F4̄3m AlP(100) on Pnma Sb₂Se₃(100) by r2SCAN+rVV10 with HSE06 band edges → barrier height for holes going from AlP to Sb₂Se₃ -0.0385 eV, barrier height for electrons going from Sb₂Se₃ to AlP 0.886 eV
Pbca PdSe₂(001) on F4̄3m CuBr(110) by r2SCAN+rVV10 with HSE06 band edges → barrier height for holes going from PdSe₂ to CuBr 0.562 eV